{"compound": "Ge₂TeSe", "space_group": "Pm", "method": "PW91", "remark": "doubtful: it includes the strain energy of another functional's geometry", "GeTe–GeSe mixing energy (R3m endmembers as reference) [meV per atom]": 16.67}